Simulation summary

S_Si–H complex near the Si(001)/SiO$_2$ interface, 4.0 angstroms inside the silicon from interface 1 by HISS (remark: one site in one model; one charge is only metastable; the same calculation in HSE06 missed its lab check) → E$_t$ − E$_v$ (0/-1), Si 1.51 eV
W on the Si site near the interface of Si$_4$O$_5$N$_2$ on Si(001), interface 2, depth 1.4 Å into a-Si$_4$O$_5$N$_2$, CN(N) = 1, CN(O) = 3 by r2SCAN (remark: one site in one model; one charge is only metastable; includes a wider rearrangement of the stack; the same calculation in HSE06 missed its lab check) → E$_t$ − E$_v$ (+2/+1), Si -0.68 eV
interstitial H near the interface of HfSiO4 on Si(001), 0.1 Å into the Si from interface 1, the upper (001) face of Si against HfSiO4, bonded to 1 O at charge +1, bonded to 1 Si at charge -1 by r2SCAN (remark: one site in one model; one charge is only metastable; includes a wider rearrangement of the stack; its rebonding leaves an atom further out short of a bond; not converged with the cell's size; the same calculation in HSE06 missed its lab check) → E$_t$ − E$_v$ (+1/0), Si 1.46 eV